DFT results

Q: What does LAK give for a neutral vacancy on the chromium sublattice (VCr) in TiCrC2 (P6_3/mmc, No. 194) (supercell of 32 atoms)?
A: The electronic DOS in a window of about ±0.4 eV centered on the Fermi energy is 0.381 states/eV per atom.

Task: estimate the r²SCAN result for a neutral vacancy on the yttrium sublattice (VY) (20-fold site) in YAgAl2 (C2/m, No. 12) (supercell of 36 atoms).
Answer: electronic DOS in a window of about ±0.4 eV centered on the Fermi energy 0.504 states/eV per atom

Task: estimate the r²SCAN result for Pt substituting for Au (next to 10 Au and 2 Ni) in NiAu7 (Fm-3m) (1 in 28) (remark: doubtful).
Answer: electronic DOS in a window of about ±0.4 eV centered on the Fermi energy 0.498 states/eV per atom

Task: estimate the rev-vdW-DF2 result for a neutral selenium antisite on the sulfur site (SeS) (site 3 of 3) in Hf5S3Se5Te2 (P3m1, No. 156) (supercell of 45 atoms).
Answer: electronic DOS in a window of about ±0.4 eV centered on the Fermi energy 0.223 states/eV per atom

Q: What does r²SCAN give for oxygen incorporated on the carbon sublattice (OC) (next to 4 Hf and 2 Nb) in Hf3NbC4 (Cmmm, No. 65) (site fraction 1/16)?
A: The electronic DOS in a window of about ±0.4 eV centered on the Fermi energy is 0.232 states/eV per atom.

Task: estimate the r²SCAN result for Ni6ZnSn (P-6m2, No. 187).
Answer: electronic DOS in a window of about ±0.4 eV centered on the Fermi energy 0.830 states/eV per atom, near-EF spin polarization -42.70 % and largest on-site spin moment 0.313 μ_B

Q: What does optB88-vdW give for Ta5WRu6 (Immm, No. 71)?
A: The electronic DOS in a window of about ±0.4 eV centered on the Fermi energy is 0.541 states/eV per atom.

Task: estimate the GAM result for Pt substituting for Pd (next to 6 Cu and 8 Pd) in Pd7Cu4Ga (P-3m1) (1 in 21) (remark: doubtful: the average over energy may be far from the value at the Fermi level itself, and can even change the other way).
Answer: electronic DOS in a window of about ±0.4 eV centered on the Fermi energy 0.555 states/eV per atom

Q: What does r²SCAN give for a neutral vacancy on the germanium sublattice (VGe) (site 2 of 4) in Ge4Bi3InTe10 (Pm, No. 6) (supercell of 36 atoms)?
A: The electronic DOS in a window of about ±0.4 eV centered on the Fermi energy is 0.267 states/eV per atom.

Q: What does SG4 give for Pd8AuIn2 (C2/m, No. 12)?
A: The electronic DOS in a window of about ±0.4 eV centered on the Fermi energy is 0.688 states/eV per atom.

Q: What does PBEsol give for a neutral N interstitial in La3ScSn12 (P4/mmm) (32-atom cell) (remark: doubtful)?
A: The electronic DOS in a window of about ±0.4 eV centered on the Fermi energy is 0.531 states/eV per atom.

Q: What does r²SCAN give for arsenic incorporated on the platinum sublattice (AsPt) in L12 PtNi3 (site fraction 1/8)?
A: The electronic DOS in a window of about ±0.4 eV centered on the Fermi energy is 1.009 states/eV per atom, the total magnetization of the cell is 21.49 μ_B and the largest on-site spin moment is 0.884 μ_B.